At the r²SCAN+rVV10 level, the reaction O-[C6H15Si]* + Hf(NMe2)4 → O-Hf(NMe2)3* + [C6H15Si]NMe2 (Hf(NMe2)4 = tetrakis(dimethylamido)hafnium) at a full inhibitor layer of butyl(dimethylamino)dimethylsilane (bound by SiMe2(nBu)(NMe2) + H* → SiC6H15* + C2H7N; 2.5 per nm²), less one molecule per cell, on amorphous HfO2 with 6.7 OH per nm² (1.19 nm² cell) (remark: not checked against measurements; one patch of a glass that a learned potential made; other bonds change too) shows a ΔE, separated reactants → adsorbed products of -0.05 eV and a reaction energy from the separated reactants to the separated products of -1.05 eV.